DFT results

ωB97X-D3(BJ) predicts that gaseous GeFI⁻ (doublet, anion of: fluoroiodogermylene) has an E_ZPE of 0.054 eV.
PBEsol ΔSCF on HSE06 geometries predicts that a Ga atom (bonded to 3 N at 1.92 to 1.98 Å; 1.8 Å from the defect's centre; 0.8 Å into the GaN from the interface at the Ga face (0001) of GaN) at an N vacancy (charge 0; spin moment 1 μB; 1.4 Å into the GaN from the interface at the Ga face (0001) of GaN) in a stack of Si3N4/GaN (polar faces) (remark: atoms' shifts narrowly missed their lab check; one small model of the interface; includes a move of the unpaired electrons, which photoemission may not show) has a total Ga 2p BE shift minus its initial-state part (ref. mean line inside defect-free GaN) of -0.45 eV.
LAK on r2SCAN geometries predicts that an In atom (bonded to 6 O; 3.99 Å from the defect) at an O vacancy (charge 0; the missing O was bonded to 2 In and 2 Ga; nearest metals In at 2.0 Å, In at 2.0 Å, Ga at 2.1 Å, Ga at 2.5 Å and Ga at 3.1 Å) in a-In-Ga-O (cation ratio In:Ga = 1:5) (remark: such values missed their lab check, which had only other elements; a learned potential made the glass) has a ¹¹⁵In quadrupole coupling C_Q (eQV_zz/h) of -113 MHz.
ωB97M-V//ωB97X-D3(BJ) predicts that the gas-phase ligand exchange Pt(MeCp)(CH3)3 + BCl3 → Pt(MeCp)(CH3)2Cl + BCl2CH3 has a κ_Eck at 100 °C for the highest-lying TS of 1, a κ_Eck at 200 °C for the highest-lying TS of 1, a κ_Eck at 300 °C for the highest-lying TS of 1 and a κ_Eck at 400 °C for the highest-lying TS of 1.
HSE06 on r2SCAN geometries predicts that an O atom (bonded to 2 In and 1 Ga; 3.00 Å from the defect) at an O vacancy (charge 0; the missing O was bonded to 1 In and 1 Ga; nearest metals In at 1.6 Å, Ga at 1.6 Å, In at 3.2 Å, Zn at 3.6 Å and Ga at 3.8 Å) in amorphous InGaZnO4 of low density (4.75 g/cm³) (remark: such values missed their lab check; a learned potential made the glass) has an electric quadrupole coupling constant C_Q of the O-17 nucleus of -4.57 MHz.
ωB97M-V/SMD//B3LYP-D4 with 12 explicit outer waters predicts that aqueous [Mo(OH)3(H2O)3] (octahedral, quartet) has a mean IAO-derived total charge carried by the outer-shell waters of -0.05 e.
vdW-DF2 predicts that RuCpEt(CO)2 adsorbed on bare W(110) (molecular adsorption, coverage 0.88 nm⁻²) (remark: the same calculation in r2SCAN+rVV10 missed its lab check) has a binding energy to the surface (negative if bound) of -1.74 eV.
a collision-limit estimate on CCSD(T)//PBE0-D3(BJ) predicts that the gas-phase reaction TaCl5(NH2Me) → TaCl5 + MeNH2 (remark: not checked against measurements) has an upper-limit estimate of log10(k∞ / s⁻¹) at T = 200 °C of 3.6, an upper-limit estimate of log10(k∞ / s⁻¹) at T = 300 °C of 6.1 and an upper-limit estimate of log10(k∞ / s⁻¹) at T = 400 °C of 7.8.
LAK on r2SCAN geometries predicts that an O atom (neighbours Zn at 1.97 Å (which has 4 O), Zn at 1.98 Å (4 O), In at 2.14 Å (5 O), In at 2.22 Å (5 O); 2.64 Å from the defect) at interstitial H (charge 0; as H on metal; nearest metals Zn at 1.7 Å, In at 2.4 Å, Zn at 3.0 Å, In at 3.2 Å and Zn at 3.2 Å) in amorphous In-Ga-Zn oxide (In:Ga:Zn = 4:2:3) (remark: a learned potential made the glass; the structure isn't a minimum in HSE06; this form is never the stable one in HSE06) has a one-third of the trace of the ¹⁷O hyperfine tensor of -23.2 MHz, a smallest-magnitude principal value of the ¹⁷O hyperfine tensor of -11.2 MHz, a ¹⁷O hyperfine principal value (intermediate in magnitude) of -11.4 MHz and a largest-magnitude ¹⁷O A-tensor principal component of -47.1 MHz.
DFT (PBEsol) predicts that randomly placed W atoms on Si sites in WSi2 (I4/mmm) (12.2 per 100 lattice sites, or 18% of the Si sites) (remark: a cell changed shape, which a film might not allow) has a typical W–W nearest-neighbor distance of 2.67 Å, a typical interatomic distance from tungsten to the closest silicon atom of 2.56 Å and a typical Si–Si nearest-neighbor distance of 2.60 Å.
r2SCAN on r2SCAN+rVV10 geometries gives a free-standing (100) film of 6 cation layers cut from polar orthorhombic (Pca21) ZrO2 (polar axis c, with 1 H2O taken up on each face per 26 Å² cell) (remark: not checked against measurements) an energy above the monoclinic bulk (space group P21/c), with H2O referenced to the free molecule at 0 K of 151.2 meV per cation and a polymorph energy of the bulk from which the slab was cut, measured from the monoclinic (P21/c) bulk of 50.0 meV per cation.
r2SCAN+rVV10 with PBEsol's Born charges and ε∞ predicts that anatase TiO2 with 1 S for O in 8 formula units (stress-free, space group P1, the ideal anatase cell's axes a ≤ b, single domain at 0 K and fixed strain) (remark: this method missed its lab check; functionals give different space groups; the cell is polar, so this may be a frozen ferroelectric's response) has an average static permittivity ⟨εs⟩ of 52.9, a static relative permittivity along the a axis of 43.5, a static permittivity εb of 82.5 and a static permittivity parallel to the c axis of 32.7.
ωB97X-D3(BJ) gives gaseous CCl2I⁻ (singlet, anion of: dichloroiodomethyl radical) an ω_harm (mode 1 of 6, numbered by increasing wavenumber) of 159 cm^-1, an ω_harm (mode 2 of 6, numbered by increasing wavenumber) of 176 cm^-1, an ω_harm (mode 3 of 6, numbered by increasing wavenumber) of 290 cm^-1, an ω_harm (mode 4 of 6, numbered by increasing wavenumber) of 459 cm^-1, an ω_harm (mode 5 of 6, numbered by increasing wavenumber) of 577 cm^-1 and an ω_harm (mode 6 of 6, numbered by increasing wavenumber) of 580 cm^-1.
HISS gives trivalent Si center back-bonded to two Si atoms and one O atom near the Si(001)/Al2O3 interface (0.6 Å into the Si from interface 2, the lower (001) face of Si against Al2O3, total charge +1, reaction: Si-H + H on an anion → bare Si + H2) (remark: one path at one site in one model; the reactants have a lower arrangement; the same calculation in HSE06 missed its lab check) an energy of the initial state with respect to a lone neutral dangling bond, a free H2 molecule and a hole at the Si VBM of -0.60 eV.
PBE0-D3(BJ)//ωB97X-D3(BJ) predicts that the gas-phase dissociation PtMe2 → PtMe + CH3 (remark: not checked against measurements; includes a large, rough spin-orbit shift) has a BDE at 0 K of 2.67 eV.
hybrid DFT (HSE06) predicts that V_O near the SiO2/Si3N4 interface (a-Si3N4 side, 0.4 Å from interface 2, site with 2 Si nearest neighbors) (remark: one site in one model) has a net spin polarization N↑ − N↓ in charge state 0 of 0.00 μ_B and a nearest Si–Si spacing across the vacancy for q = 0 of 2.65 Å.
ωB97M-V/SMD//B3LYP-D4 gives aqueous Ge-O scission with HCl as the etching species (Ge(OH)2F-OGe(OH)3 cluster for GeO2) (explicit solvation by 3 extra waters, 1 molar etchant in preassociated form, associative channel) (remark: this method missed its lab check) a ΔGRC relative to isolated reactants (T = 25 °C) of 10.2 kJ mol⁻¹, a Gibbs energy of activation Δ‡G for TS1 measured from the isolated reactants (formation of the Ge-Cl bond, 25 °C) of 12.6 kJ mol⁻¹, a G_rel of the 1st intermediate (adduct, T = 25 °C, referenced to separated reactants) of 1.1 kJ mol⁻¹, a G(TS2) − G(separated reactants) for H transfer at 25 °C of 9.9 kJ mol⁻¹, a second-intermediate free energy referenced to the free reactants (adduct, 25 °C) of 6.0 kJ mol⁻¹ and a TS3 free energy vs. free reactants (Ge-O bond rupture, 25 °C) of 25.6 kJ mol⁻¹.
ωB97M-V/SMD//B3LYP-D4 gives Si(NH2)3-NHSiH3 (silicon nitride cluster model) + NH3 in water at the first intermediate of Si-N cleavage (3 further explicit waters, etchant at 1 mol/L, associative path; at this point: adduct) a Si–N(leaving group) Wiberg bond index of 0.74, a net atomic charge of the silicon centre from intrinsic atomic orbitals of 1.68 e and a net atomic charge of the leaving N from IAO population analysis of -1.17 e.
ωB97X-D3(BJ) gives gaseous TeHBr⁺ (doublet, cation of: bromohydridotellurium) a d(Te–H) of 1.661 Å, a d(Te–Br) of 2.376 Å and a Br–Te–H valence angle of 95 degrees.
harmonic transition-state theory on rev-vdW-DF2 gives the surface reaction CH3CH2OH* + Cl* ⟶ CH3CH2O* + HCl* on the Co(0001) slab (remark: this method missed its lab check on barriers) a log10 k_fwd (s⁻¹ per site, unit coverages) at 200 °C of 2.0, a log10 k_fwd (s⁻¹ per site, unit coverages) at 300 °C of 3.9, a log10 k_fwd (s⁻¹ per site, unit coverages) at 400 °C of 5.2 and a lg(k_rev/s⁻¹) at 300 °C, site-normalised, unit coverages of 10.6.
RPBE on r2SCAN+rVV10 geometries gives one Mo atom on free-standing monolayer 1T-ZrS2 with one S vacancy in the upper face (remark: not checked against measurements; the top is a crossing of two electronic states; assumes that the spin changes freely) a crossing barrier from the upper face to the lower face, with the landed adatom as initial state of 1.61 eV and an energy barrier for penetration through the sheet from below, measured from the landing site of 2.27 eV.
B2GP-PLYP-D3(BJ)//ωB97X-D3(BJ) predicts that dissociative electron ionisation of isolated BCl3(OH2) (products: BCl3, H2O⁺, 2 e⁻) (remark: not checked against measurements) has a thermochemical reaction threshold ΔE(0 K) of 12.65 eV.
r2SCAN with HSE06 band edges predicts that interstitial Cu in ferroelectric LiNbO3 (R3c) (remark: a lower state may be missing; the guest may have taken a host atom's site) has a no-phonon line energy for hole trapping by the defect in charge state +1 of 2.93 eV, a reorganization energy for hole capture by the q = +1 defect of 1.08 eV, a mean phonon energy ħω for hole capture at q = +1 of 47 meV, a lower bound on the Huang–Rhys factor S for hole capture in charge state +1 of 23.2, a classical activation energy for non-radiative capture of a hole by the defect with charge +1 of 0.79 eV and a photoluminescence linewidth at 300 K for recombination of a valence-band hole with the defect in charge state +1 of 0.62 eV.
rev-vdW-DF2 predicts that NH3(ads) on N-precovered Rh(111) with an N areal density of 6.0 × 10^14 cm⁻² (supercell area of 1.01 nm²) (remark: this method missed its lab check on clean surfaces; the layer has a lower arrangement that the search missed) has a ΔE_ads (negative for stable adsorption) of -1.39 eV and a ΔE_ads relative to the clean surface (positive = weaker adsorption) of -0.26 eV.
rev-vdW-DF2 gives CH3C(CH3)NCCH2(a) → CH3C(CH2)NCCH2(a) + H(a) on the Si-terminated (111) face of CoSi2 (remark: this method missed its lab check) an intrinsic activation energy of the surface step, from the adsorbed reactant of 0.80 eV.
ωB97M-V/SMD//B3LYP-D4 predicts that the aqueous reaction of H3PO4 with Si(OH)3–NHSiH3 (a molecular model of silicon nitride) to cleave the Si–N linkage (explicit solvation by 3 further H2O, 1 mol dm⁻³ etchant, by an associative mechanism) (remark: this method missed its lab check) has an Eel(reactant complex) − Eel(separated reactants) of -51.4 kJ mol⁻¹, a TS1 electronic energy relative to the free reactants (Si-O bond forms) of -36.5 kJ mol⁻¹, an electronic energy of the adduct intermediate relative to the separated reactants of -80.9 kJ mol⁻¹, an electronic energy change from the isolated reactants to transition state 2 (Si-N bond dissociation) of -54.2 kJ mol⁻¹ and an electronic energy of the post-reaction complex with respect to the separated reactants of -109.3 kJ mol⁻¹.
r2SCAN-D4//ωB97X-D3(BJ) gives electron attachment to an isolated AlH2(NiPr2) molecule with dissociation into neutral AlH2 and the NiPr2⁻ anion (remark: not checked against measurements) a thermochemical reaction threshold ΔE(0 K) of 3.02 eV.
LC-ωPBE-D3(BJ)/SMD//B3LYP-D4 gives the wet-etch step in which aqueous HF2⁻ breaks the In-O bond of the In2O3 cluster model In(OH)2(H2O)-OIn(OH)2(H2O) (3 extra explicit H2O, [etchant] = 1 M, incoming ligand coordinates to the metal first) (remark: this method missed its lab check; includes the metal's uptake of water; the metal may hold too few waters; forms with a further bridge, which can be much lower, were left out) a relative Gibbs energy of the post-reaction complex (25 °C, separated reactants as zero) of -47.2 kJ mol⁻¹.
RPBE//r2SCAN+rVV10 gives the reaction O-TaCl4* + H2O → O-TaCl3(OH)* + HCl (co-reactant's ligand exchange; following O-H* + TaCl5 → O-TaCl4* + HCl; the grafted Ta is bonded to one O and one OH of the surface) on α-cristobalite SiO2(101) with 4.9 single silanols per nm² (1.63 nm² cell) (remark: r2SCAN+rVV10 missed its lab check on barriers; a lower path may exist) an energy barrier measured from the adsorbed state of 0.76 eV, a transition state energy with respect to the isolated reactants of -0.16 eV, a reverse barrier from the adsorbed products of 0.15 eV and a ΔE‡_overall, largest rise from any state to a subsequent one, desorption step included of 0.76 eV.
optB88-vdW//r2SCAN+rVV10 gives the reaction Ru(dmbd)(CO)3 → Ru(dmbd)(CO)3* (between the inhibitors; Ru(dmbd)(CO)3 = tricarbonyl(2,3-dimethylbutadiene)ruthenium) at a full inhibitor layer of butanal (bound by butanal → C4H7O* + ½ H2; 3.8 per nm²), less one molecule per cell, on Ru(0001) (clean surface) (surface cell area 1.57 nm²) (remark: not checked against measurements; the inhibitors move aside, over an unknown barrier) a ΔE, separated reactants → adsorbed products of -2.44 eV.
LAK ΔSCF on r2SCAN geometries predicts that an In atom (neighbours O at 2.07, 2.13, 2.17 and 2.40 Å; H at 1.82 Å; nearest metal Ga at 3.13 Å; 1.82 Å from the defect) at interstitial H (charge -1; as H on metal; nearest metals In at 1.8 Å, In at 2.2 Å, Ga at 2.6 Å, In at 2.8 Å and In at 3.4 Å) in amorphous oxide with a metal composition of In:Ga:Zn = 3:1:1 (remark: not checked against measurements; a learned potential made the glass; usually not the lowest form at this charge; includes a lasting rearrangement of the glass; without the cell's charged background, about 0.2 eV higher per unit of positive charge) has an In 3d core-level shift (CLS) from the mean In binding energy in the pristine film of 0.13 eV.
r2SCAN on r2SCAN+rVV10 geometries predicts that a free-standing (101) film of 6 cation layers cut from polar orthorhombic (Pca21) Hf0.5Zr0.5O2 (polar axis c, Hf and Zr in alternate planes, with 3 H2O taken up on each face and 1 × (H⁺ taken off on the positive face and H⁺ added on the negative face) per 37 Å² cell) (remark: not checked against measurements; sensitive to the arrangement of H) has a ΔE_vac (P+ surface minus P− surface) of 1.26 eV.